Relaxed structures from a DFT study of interstitial H near the interface of SiO2 on the polar faces of 4H-SiC (model 3)

They can include metastable forms and reference structures, such as a clean host or a free molecule. Learned potentials proposed many of the starting structures, and made any amorphous part.

A periodic cell (C91H9O62Si119, charge -1), relaxed in HSE06:
281
Lattice="11.0972 0 0 -0.4268 11.089 0 -0.2774 0.1456 26.3739" pbc="T T T"
C 4.11 4.498 0.61
C 3.268 7.487 0.588
C 8.026 0.793 0.676
C 5.021 1.53 0.706
C 10.122 3.018 0.735
C 7.124 3.768 0.683
C 5.501 9.649 0.683
C 0.031 0.059 0.752
C 1.949 2.187 0.752
C 1.146 5.225 0.751
C 9.289 5.972 0.794
C 6.305 6.713 0.765
C 0.327 8.176 0.796
C 8.506 8.983 0.817
C 2.404 10.416 0.833
Si 3.705 2.755 1.246
Si 9.765 1.27 1.283
Si 6.729 2.031 1.317
Si 0.719 3.502 1.347
Si 8.84 4.248 1.327
Si 5.838 4.986 1.31
Si 2.857 5.744 1.273
Si 5.004 7.944 1.306
Si 4.179 10.888 1.288
Si -0.112 6.46 1.375
Si 8.022 7.209 1.353
Si 2.023 8.662 1.377
Si 10.223 9.45 1.413
Si 7.17 10.186 1.371
Si 1.619 0.548 1.626
C 9.724 1.28 3.2
C 6.721 2.026 3.2
C 3.715 2.765 3.167
C 0.741 3.503 3.233
C 8.848 4.241 3.216
C 5.851 4.984 3.195
C 2.879 5.734 3.179
C 8.011 7.219 3.232
C 5.003 7.944 3.198
C 7.161 10.166 3.239
C 4.162 10.891 3.197
C -0.103 6.463 3.254
C 2.035 8.668 3.259
C 10.172 9.43 3.284
C 1.609 0.547 3.412
Si 6.295 0.302 3.848
Si 8.433 2.513 3.84
Si 5.43 3.259 3.823
Si 2.452 4.005 3.834
Si 7.569 5.478 3.841
Si 4.577 6.218 3.836
Si 3.339 1.052 3.889
Si 0.306 1.797 3.91
Si 10.559 4.739 3.866
Si 1.606 6.947 3.875
Si 9.72 7.699 3.883
Si 6.717 8.434 3.85
Si 3.738 9.172 3.863
Si 0.764 9.889 3.946
Si 8.875 10.657 3.874
C 6.296 0.3 5.734
C 8.433 2.515 5.731
C 5.437 3.26 5.716
C 2.457 4.004 5.732
C 7.573 5.477 5.731
C 4.583 6.218 5.727
C 6.718 8.43 5.736
C 3.327 1.051 5.769
C 0.318 1.792 5.783
C 10.567 4.742 5.753
C 1.609 6.952 5.763
C 9.717 7.698 5.766
C 3.737 9.175 5.751
C 0.761 9.904 5.811
C 8.867 10.653 5.758
Si 1.61 0.557 6.405
Si 9.711 1.291 6.385
Si 6.719 2.028 6.352
Si 3.738 2.78 6.374
Si 0.752 3.517 6.393
Si 8.859 4.245 6.361
Si 5.862 4.985 6.354
Si 2.886 5.722 6.383
Si -0.099 6.467 6.393
Si 8.004 7.201 6.37
Si 5.011 7.937 6.372
Si 2.039 8.671 6.411
Si 10.144 9.419 6.407
Si 7.152 10.153 6.363
Si 4.168 10.897 6.381
C 6.717 2.027 8.227
C 3.731 2.78 8.249
C 8.867 4.25 8.234
C 5.861 4.986 8.232
C 8.012 7.203 8.245
C 7.152 10.146 8.235
C 1.606 0.559 8.289
C 9.717 1.289 8.251
C 0.756 3.516 8.276
C 2.885 5.723 8.268
C -0.092 6.476 8.275
C 5.007 7.933 8.252
C 2.034 8.675 8.291
C 10.15 9.426 8.283
C 4.159 10.893 8.253
Si 8.008 0.787 8.849
Si 7.156 3.763 8.85
Si 10.989 0.064 8.925
Si 4.998 1.538 8.868
Si 2.039 2.287 8.923
Si 10.138 3.013 8.891
Si 4.16 4.492 8.907
Si 1.18 5.241 8.918
Si 9.298 5.975 8.887
Si 6.303 6.709 8.872
Si 3.304 7.44 8.924
Si 0.327 8.198 8.943
Si 8.445 8.927 8.896
Si 5.443 9.658 8.875
Si 2.454 10.403 8.914
C 8.004 0.775 10.703
C 4.985 1.532 10.736
C 7.162 3.764 10.709
C 6.313 6.71 10.74
C 5.44 9.649 10.749
C -0.114 0.075 10.822
C 2.044 2.294 10.82
C 10.135 3.007 10.77
C 4.159 4.493 10.802
C 1.177 5.244 10.808
C 9.315 5.979 10.763
C 3.294 7.433 10.825
C 8.461 8.928 10.776
C 2.448 10.405 10.8
C 0.333 8.212 10.854
Si 6.718 2.02 11.259
Si 1.602 0.564 11.431
Si 9.659 1.298 11.426
Si 0.735 3.52 11.415
Si 8.865 4.256 11.378
Si 5.89 4.986 11.371
Si 8.028 7.194 11.386
Si 5.022 7.917 11.382
Si 7.159 10.147 11.352
Si 4.167 10.889 11.377
Si 3.764 2.778 11.481
Si 2.872 5.702 11.482
Si -0.092 6.479 11.461
Si 2.046 8.696 11.491
Si 10.146 9.448 11.493
C 6.708 1.975 13.037
C 8.889 4.269 13.223
C 5.882 4.986 13.206
C 8.038 7.175 13.23
C 5.025 7.883 13.246
C 7.144 10.12 13.21
C 1.602 0.593 13.31
C 9.604 1.306 13.328
C 0.712 3.524 13.287
C 4.18 10.874 13.251
C 3.799 2.775 13.434
C 2.859 5.678 13.429
C -0.066 6.496 13.37
C 2.079 8.72 13.428
C 10.158 9.474 13.446
Si 6.32 0.324 13.733
Si 0.224 1.8 13.823
Si 6.755 8.367 13.776
Si 3.361 1.025 13.896
Si 8.221 2.631 13.912
Si 5.694 3.248 13.945
Si 10.521 4.768 13.897
Si 4.631 6.139 13.863
Si 2.399 3.904 14.027
Si 7.569 5.393 13.956
Si 1.639 6.993 14.033
Si 9.689 7.699 13.952
Si 3.86 9.158 13.953
Si 0.801 9.999 14.047
Si 8.775 10.673 13.957
C 7.055 3.265 15.188
O 6.389 0.388 15.357
O 0.086 1.875 15.438
H 7.675 5.776 15.374
H 9.626 7.654 15.433
O 6.723 8.276 15.403
O 3.415 0.83 15.52
O 10.316 4.854 15.538
O 4.78 5.956 15.48
O 4.229 9.109 15.588
O 8.463 10.685 15.593
O 2.06 3.629 15.665
O 1.74 7.164 15.681
O 1.004 10.242 15.698
H 7.17 3.695 16.169
Si 7.106 11.072 16.41
Si 1.015 2.647 16.499
Si 5.584 8.734 16.45
Si 2.39 0.165 16.57
Si 10.557 4.884 17.122
Si 4.719 6.058 17.069
Si 1.868 6.767 17.241
O 1.699 1.441 17.315
O 6.345 9.907 17.273
O 7.894 1.155 17.445
O 0.024 3.419 17.52
O 3.198 5.928 17.546
O 5.277 7.524 17.481
O 0.629 5.854 17.589
O 5.506 4.854 17.784
O 2.709 10.54 17.804
O 9.354 5.493 18.032
O 1.809 7.895 18.404
Si 7.593 1.638 18.923
O 7.04 3.153 18.995
Si 5.739 4.091 19.178
Si 9.636 6.286 19.439
O 10.509 7.669 19.441
Si 2.579 10.543 19.412
O 4.479 3.178 19.629
O 6.517 0.672 19.674
Si 0.911 8.241 19.713
O 8.986 1.564 19.756
O 1.158 9.85 19.847
O 3.825 9.624 19.917
O 8.182 6.701 19.99
O 3.07 0.948 20.057
O 6.012 5.207 20.316
O 10.411 5.206 20.384
O 5.872 7.862 20.504
Si 3.855 2.185 20.752
Si 6.78 6.552 20.76
Si 4.777 8.935 21.024
O 1.369 7.641 21.163
Si 6.277 0.598 21.281
Si 9.051 1.666 21.357
O 5.028 1.539 21.666
O 5.585 10.157 21.736
O 2.936 3.058 21.751
O 9.436 3.16 21.782
Si 10.355 4.478 21.817
O 10.116 0.642 22.001
O 7.603 1.23 21.963
O 3.82 8.133 22.041
O 2.784 5.706 22.093
O 7.122 6.379 22.34
Si 2.473 7.286 22.29
O 0.698 4.132 22.432
Si 2.297 4.256 22.616
O 9.629 5.496 22.82
O 8.761 9.631 23.274
Si 8.24 5.986 23.423
Si 9.498 11.063 23.449
O 2.03 7.603 23.856
O -0.131 11.053 24.122
O 2.698 4.194 24.202
O 8.664 7.272 24.285
Si 8.069 8.737 24.43
O 9.015 0.822 24.468
O 7.712 4.938 24.503
O 6.464 8.635 24.536
O 5.254 4.101 24.627
O 7.152 2.44 24.673
O 3.972 9.103 24.694
O 5.949 11.113 24.683
O 4.075 6.396 24.767
Si 3.902 4.815 25.116
Si 3.174 7.727 25.053
Si 7.585 0.998 25.2
Si 6.739 3.878 25.208
Si 5.388 9.679 25.205
Si 0.816 0.405 25.575
O 1.359 1.974 25.725
O 8.555 9.408 25.807
O 1.737 10.563 25.8
H 4.749 1.659 25.982
H 9.881 3.186 26.012
H 0.815 5.362 26.027
H 6.047 6.859 26.045
H 9.043 6.137 26.079
H 0.048 8.333 26.073

A periodic cell (C91H9O62Si119, charge -1), relaxed in HSE06:
281
Lattice="11.0972 0 0 -0.4268 11.089 0 -0.2774 0.1456 26.3739" pbc="T T T"
C 4.119 4.493 0.608
C 3.275 7.482 0.587
C 8.033 0.787 0.677
C 5.03 1.524 0.705
C 10.131 3.011 0.734
C 7.134 3.763 0.682
C 1.155 5.218 0.749
C 5.509 9.643 0.683
C 0.039 0.053 0.751
C 1.958 2.181 0.751
C 9.297 5.966 0.793
C 6.313 6.708 0.764
C 0.335 8.171 0.794
C 8.514 8.978 0.816
C 2.413 10.41 0.832
Si 3.714 2.749 1.243
Si 9.773 1.263 1.283
Si 6.738 2.025 1.317
Si 0.728 3.495 1.345
Si 8.849 4.241 1.327
Si 5.847 4.98 1.309
Si 2.866 5.738 1.271
Si 5.012 7.938 1.306
Si 4.188 10.883 1.287
Si -0.104 6.453 1.373
Si 8.03 7.203 1.352
Si 2.031 8.656 1.376
Si 10.231 9.444 1.412
Si 7.178 10.18 1.372
Si 1.627 0.542 1.625
C 9.733 1.273 3.2
C 6.73 2.019 3.2
C 3.725 2.758 3.164
C 0.75 3.495 3.232
C 8.857 4.234 3.216
C 5.861 4.977 3.194
C 2.888 5.728 3.178
C 8.019 7.213 3.231
C 5.012 7.938 3.198
C 7.169 10.159 3.24
C 4.172 10.885 3.196
C -0.095 6.456 3.25
C 2.044 8.663 3.258
C 10.18 9.423 3.283
C 1.618 0.54 3.411
Si 6.305 0.295 3.85
Si 8.443 2.506 3.84
Si 5.44 3.253 3.822
Si 2.462 3.998 3.832
Si 7.579 5.472 3.84
Si 4.587 6.212 3.834
Si 3.349 1.045 3.887
Si 0.314 1.79 3.909
Si 10.568 4.733 3.864
Si 1.613 6.941 3.872
Si 9.729 7.692 3.88
Si 6.727 8.429 3.851
Si 3.746 9.166 3.863
Si 0.772 9.882 3.945
Si 8.883 10.649 3.875
C 6.308 0.291 5.737
C 8.442 2.508 5.732
C 5.448 3.252 5.715
C 2.469 3.995 5.729
C 7.583 5.471 5.729
C 4.593 6.212 5.725
C 6.728 8.424 5.738
C 3.338 1.042 5.765
C 0.326 1.783 5.782
C 10.577 4.735 5.751
C 1.616 6.947 5.758
C 9.726 7.689 5.762
C 3.746 9.172 5.752
C 0.768 9.896 5.811
C 8.876 10.644 5.76
Si 1.62 0.549 6.401
Si 9.719 1.281 6.387
Si 6.73 2.019 6.353
Si 3.749 2.768 6.372
Si 0.763 3.509 6.387
Si 8.868 4.239 6.36
Si 5.873 4.978 6.353
Si 2.893 5.717 6.374
Si -0.091 6.46 6.391
Si 8.015 7.195 6.369
Si 5.02 7.933 6.37
Si 2.047 8.665 6.409
Si 10.15 9.408 6.408
Si 7.164 10.146 6.372
Si 4.18 10.893 6.386
C 6.729 2.016 8.227
C 3.744 2.765 8.246
C 8.877 4.242 8.233
C 5.872 4.979 8.232
C 8.025 7.197 8.244
C 5.017 7.931 8.248
C 7.166 10.138 8.25
C 1.619 0.549 8.282
C 9.724 1.276 8.254
C 0.768 3.508 8.266
C 2.889 5.72 8.254
C -0.086 6.468 8.274
C 2.044 8.67 8.289
C 10.154 9.41 8.285
C 4.174 10.893 8.261
Si 7.168 3.744 8.848
Si 8.013 0.782 8.868
Si 5.02 1.537 8.888
Si 2.049 2.278 8.916
Si 10.151 3.002 8.88
Si 4.157 4.484 8.883
Si 1.187 5.234 8.909
Si 9.304 5.967 8.892
Si 6.316 6.711 8.86
Si 3.314 7.434 8.918
Si 0.338 8.189 8.942
Si 8.453 8.912 8.916
Si 5.455 9.655 8.882
Si 2.47 10.397 8.913
Si -0.519 11.136 8.913
C 8.008 0.772 10.73
C 10.15 2.992 10.75
C 7.171 3.749 10.708
C 6.324 6.72 10.721
C 5.017 1.54 10.772
C 2.053 2.285 10.812
C 4.143 4.487 10.758
C 1.179 5.238 10.796
C 9.319 5.966 10.775
C 3.306 7.43 10.817
C 8.465 8.903 10.817
C 5.452 9.651 10.756
C 2.472 10.4 10.799
C -0.515 11.136 10.794
C 0.347 8.201 10.852
Si 6.745 2.028 11.347
Si 5.874 4.989 11.281
Si 1.619 0.551 11.419
Si 9.697 1.27 11.397
Si 0.742 3.513 11.404
Si 8.879 4.231 11.368
Si 8.026 7.157 11.432
Si 5.032 7.92 11.376
Si 7.165 10.141 11.379
Si 4.186 10.892 11.393
Si 3.767 2.782 11.473
Si 2.873 5.698 11.463
Si -0.083 6.471 11.458
Si 2.06 8.692 11.487
Si 10.162 9.435 11.498
C 5.839 5.013 13.066
C 9.66 1.267 13.242
C 6.737 2.013 13.173
C 8.9 4.25 13.205
C 5.033 7.896 13.239
C 7.148 10.116 13.244
C 1.629 0.584 13.293
C 0.712 3.522 13.276
C 8.025 7.114 13.332
C 4.2 10.886 13.269
C 3.795 2.795 13.427
C 2.856 5.682 13.406
C -0.059 6.491 13.365
C 2.093 8.72 13.424
C 10.17 9.454 13.45
Si 6.334 0.337 13.779
Si 0.242 1.781 13.786
Si 4.625 6.154 13.83
Si 6.752 8.358 13.812
Si 3.372 1.038 13.895
Si 5.653 3.368 13.93
Si 10.518 4.767 13.885
Si 7.483 5.273 13.914
Si 8.802 10.678 13.944
Si 8.339 2.618 13.975
Si 2.39 3.914 14.014
Si 1.645 6.993 14.022
Si 9.709 7.683 13.984
Si 3.87 9.167 13.955
Si 0.817 9.996 14.043
C 6.885 4.024 15.153
O 6.431 0.496 15.403
O 0.131 1.835 15.403
H 8.704 2.288 15.361
O 6.723 8.249 15.436
O 3.422 0.855 15.521
O 10.27 4.887 15.523
O 4.735 6.047 15.452
H 9.692 7.659 15.466
O 4.251 9.141 15.587
O 8.484 10.68 15.587
O 2.048 3.644 15.652
O 1.729 7.163 15.67
O 1.026 10.245 15.692
H 7.162 3.764 16.162
Si 7.144 11.081 16.423
Si 1.013 2.641 16.474
Si 5.583 8.737 16.468
Si 2.398 0.178 16.567
Si 4.707 6.069 17.046
Si 10.539 4.882 17.104
Si 1.857 6.757 17.228
O 1.704 1.453 17.314
O 6.361 9.918 17.267
O 7.93 1.16 17.466
O -0.007 3.406 17.474
O 3.187 5.92 17.526
O 5.254 7.534 17.497
O 0.622 5.838 17.575
O 5.483 4.872 17.784
O 2.715 10.549 17.801
O 9.347 5.49 18.029
O 1.801 7.885 18.392
Si 7.602 1.655 18.936
O 7.027 3.162 18.97
Si 5.727 4.101 19.168
Si 9.636 6.275 19.439
O 10.512 7.656 19.442
Si 2.583 10.54 19.408
O 4.475 3.177 19.625
O 6.531 0.681 19.681
Si 0.914 8.232 19.707
O 8.989 1.604 19.777
O 1.163 9.841 19.84
O 3.832 9.621 19.91
O 8.185 6.695 19.994
O 3.072 0.942 20.059
O 6.011 5.205 20.317
O 10.407 5.187 20.379
O 5.879 7.862 20.509
Si 3.855 2.184 20.749
Si 6.782 6.548 20.763
Si 4.781 8.935 21.021
O 1.376 7.634 21.157
Si 6.281 0.601 21.285
Si 9.051 1.678 21.379
O 5.03 1.542 21.665
O 2.935 3.055 21.749
O 5.587 10.159 21.734
O 9.435 3.167 21.823
Si 10.36 4.483 21.824
O 10.117 0.644 22.005
O 7.603 1.232 21.976
O 3.823 8.135 22.039
O 2.795 5.704 22.093
O 7.124 6.371 22.343
Si 2.479 7.284 22.287
O 0.705 4.138 22.435
Si 2.304 4.256 22.616
O 9.643 5.519 22.814
O 8.767 9.627 23.274
Si 8.248 5.985 23.423
Si 9.504 11.058 23.451
O 2.035 7.599 23.854
O -0.124 11.046 24.121
O 2.709 4.19 24.2
O 8.662 7.269 24.293
Si 8.072 8.735 24.43
O 9.021 0.816 24.471
O 7.732 4.925 24.499
O 6.466 8.633 24.532
O 5.267 4.104 24.624
O 7.157 2.433 24.674
O 3.975 9.101 24.694
O 5.954 11.109 24.684
O 4.082 6.394 24.765
Si 3.913 4.813 25.114
Si 3.179 7.724 25.051
Si 7.591 0.992 25.201
Si 6.751 3.874 25.206
Si 5.393 9.675 25.205
Si 0.824 0.399 25.574
O 1.367 1.968 25.724
O 8.556 9.408 25.806
O 1.745 10.557 25.799
H 4.76 1.653 25.981
H 9.888 3.18 26.011
H 0.824 5.355 26.025
H 6.054 6.854 26.044
H 9.05 6.129 26.079
H 0.056 8.328 26.072
